FeCo2Ga [Cmmm], (001)-plane biaxial strain: +3%; PBEsol; density of electronic states g(E) within roughly 0.2 eV on either side of the Fermi level: 0.391 states/eV per atom; spin polarisation of the electronic states near the Fermi level: 17.69 %; maximum local spin moment: 2.754 μ_B; strain energy: 14.10 meV atom⁻¹; mean in-plane stress (negative in compression): 7.062 GPa
Cd4SSeTe2 [P3m1], +2% [0001] uniaxial strain, lateral dimensions fixed; HSE06; theoretical band gap Eg: 0.6 eV